First-principles data

monoclinic hafnia, substitutional yttrium impurity at the hafnium site complexed with an interstitial hydrogen atom, charge -1, spin 1/2, about C1 symmetry, nucleus: Hf with 7 O at 2.05 to 2.23 Å, 3.34 Å from the atom with the most spin
functional: DD-PBE0 on HSE06 geometries
remark: this charge is never the stable one
spin density integrated over the atom's Voronoi cell: 0.032 electrons

α-aluminum oxide in R$\bar{3}$c, substitutional magnesium impurity at the aluminum site complexed with a substitutional nitrogen impurity at the oxygen site, charge +3, spin 1/2, about C1 symmetry, nucleus: Al with 6 O at 1.84 to 1.97 Å, 2.73 Å from the atom with the most spin
functional: PBEsol on HSE06 geometries
remark: the isotropic part lacks core polarization
²⁷Al Fermi contact coupling A$_{iso}$: 19.8 MHz
b(²⁷Al) = (A$_{∥}$ − A$_{iso}$)/2: 2.57 MHz

layer of atomic F on the Si-terminated tetragonal MoSi2(112) surface, 9.7 at./nm² of F
functional: rev-vdW-DF2
remark: this method missed its lab check on pure metals
mean E$_{ads}$ per F from HF(g) with release of ½ H$_{2}$(g), negative for exothermic adsorption: -1.19 eV

Si(100)-(2×1) surface with all dimers doubly occupied by Cl (one per dimer atom), one impact of a neutral 5 eV F atom, along the normal, straight-in line passing 1.91 Å from Si (z = −1.2 Å) and 0.14 Å from Si (z = −2.5 Å), z from the top, slab at 0 K
functional: DFT (r2SCAN)
remark: not checked against measurements; one trajectory, not a mean
net energy change after the F impact: relaxed slab with the F plus whatever left it at rest, minus pristine slab plus free F: -2.32 eV